[r²SCAN+D3(BJ)-ATM] AlIn4CuTe8 in P-42m: formation enthalpy = -0.42 eV/atom
[PBEsol] InSc4C2S in P-6m2: bulk elastic modulus = 104 GPa